| Compound | Space group | Case | Method | Remark | Result |
|---|---|---|---|---|---|
| Al1 Na1 Se4 Si1 | I-4, No. 82 | at the lattice parameters of AgAlSiSe4 | HSE12 | - | lowest zone-center optical phonon frequency (negative if imaginary) 59.78 cm^-1 |
| Ir2 Nb1 O8 V1 | Immm, No. 71 | - | SevenNet-0 (machine-learned potential) | - | lowest zone-center optical phonon frequency (negative if imaginary) 69.23 cm^-1 |
| Ge1 Mg1 N2 | R-3m, No. 166 | +1% strain applied along the [11-20] axis | PBEsol | - | lowest zone-center optical phonon frequency (negative if imaginary) 204.8 cm^-1; lattice thermal conductivity perpendicular to the c axis at 300 K 18.30 W/m·K; κl,avg (300 K, no isotope scattering) 17.70 W/m·K |
| SrMgCu2Zn2 | P-3m1 | - | PBEsol | - | lowest zone-center optical phonon frequency (negative if imaginary) 83.73 cm^-1 |
| As2 Si1 Zn1 | R3m, No. 160 | pressure: 4.5 GPa | r2SCAN | - | lowest zone-center optical phonon frequency (negative if imaginary) 62.48 cm^-1 |
| Be1 Pb1 Sn2 Te4 | P2/m, No. 10 | - | PET-OMAD-S (machine-learned potential) | - | lowest zone-center optical phonon frequency (negative if imaginary) -163.1 cm^-1 |
| quaternary Heusler MnCoNiAl | - | - | r2SCAN | - | lowest zone-center optical phonon frequency (negative if imaginary) 240.4 cm^-1 |
| Au1 La1 Pd2 | P4/mmm, No. 123 | - | HSE06 | - | lowest zone-center optical phonon frequency (negative if imaginary) 69.93 cm^-1 |
| ordered Ga0.25In0.75N | Pmn2_1, No. 31 | - | PET-OMAD-S (machine-learned potential) | - | lowest zone-center optical phonon frequency (negative if imaginary) 81.63 cm^-1 |
| BaCdIn3 | I-4m2 | -1% uniaxial strain along [100] | r2SCAN | - | lowest zone-center optical phonon frequency (negative if imaginary) 32.26 cm^-1 |
| ordered Cd0.5Zn0.5S | P3m1, No. 156 | (0001) biaxial strain, ε∥ = +2%, ε⊥ = 0 | PBEsol | - | lowest zone-center optical phonon frequency (negative if imaginary) 55.14 cm^-1 |
| Zn4SeTe3 | I-42m | - | r2SCAN | - | lowest zone-center optical phonon frequency (negative if imaginary) 60.40 cm^-1; average high-frequency dielectric constant 7.551; n∞ (orientational average) 2.748 |
| Lu1 Sb1 Se1 | I4/mmm, No. 139 | - | HISS | doubtful: differences from other cells or methods may come from unequal k-meshes, smearings or other settings | lowest zone-center optical phonon frequency (negative if imaginary) -131.2 cm^-1 |
| full-Heusler MnFe2Si | - | (110) in-plane biaxial strain of +1.6% | r2SCAN | doubtful | lowest zone-center optical phonon frequency (negative if imaginary) 209.5 cm^-1 |
| Br6 Cd1 Sn1 | R-3, No. 148 | - | r2SCAN | - | lowest zone-center optical phonon frequency (negative if imaginary) 44.86 cm^-1; average high-frequency dielectric constant 4.800; n∞ (orientational average) 2.191 |
| chalcopyrite CuGaTe2 | I-42d | +1% uniaxial strain along [100] | PBEsol | - | lowest zone-center optical phonon frequency (negative if imaginary) 55.80 cm^-1 |
| MoP | P-6m2 | +4.5% shear strain between [0001] and [11-20] | HSE12s | - | lowest zone-center optical phonon frequency (negative if imaginary) 383.7 cm^-1 |
| Se2 Zr3 | I4/mmm, No. 139 | - | BEEF-vdW | - | lowest zone-center optical phonon frequency (negative if imaginary) 75.89 cm^-1 |
| Co1 Ge1 Mn1 Zr1 | F-43m, No. 216 | (001) in-plane biaxial strain of +1.5% | r2SCAN | - | lowest zone-center optical phonon frequency (negative if imaginary) 184.4 cm^-1 |
| Al1 F6 Sr1 | Fm-3m, No. 225 | (001) biaxial strain, ε∥ = +3.6%, ε⊥ = 0 | r2SCAN | - | lowest zone-center optical phonon frequency (negative if imaginary) 62.28 cm^-1 |
| AuGaSTe | Cc | - | HSE06 | - | lowest zone-center optical phonon frequency (negative if imaginary) 23.32 cm^-1 |
| Hf1 S3 Te1 Zr1 | Cm, No. 8 | (100) biaxial strain, ε∥ = +1.5%, ε⊥ = 0 | rVV10 | - | lowest zone-center optical phonon frequency (negative if imaginary) 56.37 cm^-1 |
| L1₂-ordered Pt3Ag | - | - | r2SCAN | - | lowest zone-center optical phonon frequency (negative if imaginary) 120.9 cm^-1 |
| LaBr2 | R3m | +2.4% biaxial strain in the (0001) plane | vdW-DF-cx | - | lowest zone-center optical phonon frequency (negative if imaginary) 93.35 cm^-1 |
| Al2 B1 Ga1 N4 | P3m1, No. 156 | - | HSE06 | - | lowest zone-center optical phonon frequency (negative if imaginary) 134.0 cm^-1 |
| Al2 As3 Ga1 | Cmc2_1, No. 36 | - | PET-MAD-S 1.6 (machine-learned potential) | - | lowest zone-center optical phonon frequency (negative if imaginary) 63.21 cm^-1; lattice thermal conductivity (κxx + κyy + κzz)/3 at 300 K 34.63 W/m·K; κl,avg (300 K, no isotope scattering) 35.06 W/m·K |
| C3 Si2 Ta1 | I-4m2, No. 119 | - | SevenNet-l3i5 (machine-learned potential) | - | lowest zone-center optical phonon frequency (negative if imaginary) 119.0 cm^-1 |
| Pb1 Se2 Sn1 | R3m, No. 160 | - | r2SCAN | - | lowest zone-center optical phonon frequency (negative if imaginary) 39.72 cm^-1 |
| Fe1 Nb2 Pt1 Sn2 | I-42d, No. 122 | - | PBEsol | - | lowest zone-center optical phonon frequency (negative if imaginary) 96.46 cm^-1 |
| Xe | P63/mmc | at 3 GPa | r2SCAN+D3(BJ) | - | lowest zone-center optical phonon frequency (negative if imaginary) 39.33 cm^-1 |
| Fe1 Nb1 Pt2 | P4/mmm, No. 123 | - | PBEsol | - | lowest zone-center optical phonon frequency (negative if imaginary) 86.39 cm^-1 |
| Bi1 Gd2 O2 | I4/mmm, No. 139 | - | CHGNet 0.3.0 (machine-learned potential) | - | lowest zone-center optical phonon frequency (negative if imaginary) 37.39 cm^-1 |